At the DFT (PBEsol) level, the (11-20) surface of SrAl2Ge2O8 (P-3) (8.0 Å film) shows an ionization potential (IP) of 5.76 eV. At the hybrid DFT (HSE06) level, the (11-20) surface of La2Ni2AsP (P-6m2) (4.1 Å film) (remark: doubtful: this k-mesh is coarse for a metal) shows an ionization potential (IP) of 3.65 eV. At the DFT (PBEsol) level, the (11-20) surface of Ga3AlP3Sb (R3m) (9.9 Å film) shows an ionization potential (IP) of 4.91 eV. According to hybrid DFT (HSE06), the (100) surface of VO2 (I4/m) (10.0 Å film) has an ionization potential (IP) of 6.99 eV.